Simulation summary

oxygen-deficient ferroelectric o-phase ZrO2 (Pca2_1), uncompensated, O-site vacancy fraction 1.56%, film normal (001), 0% biaxial strain, Zr32O63 supercell, collective polarization reversal through the tetragonal phase / HSE06 on r2SCAN+rVV10 geometries (remark: not checked against measurements) / polarization reversal barrier: 41.2 meV per formula unit
Ca/Sn co-substituted wurtzite AlN with cation-site fractions of 16.7% Ca and 16.7% Sn, stress-free, single Al32Ca8Sn8N48 special quasirandom structure, collective polarization reversal through the hexagonal-BN-like intermediate / HSE06 on r2SCAN+rVV10 geometries (remark: not checked against measurements) / polarization reversal barrier: 253.6 meV per formula unit